r2SCAN gives O on P's site in zinc-blende InP (F-43m) (neutral, 1 unpaired electron) an O displacement from the ideal lattice site of 0.01 angstrom.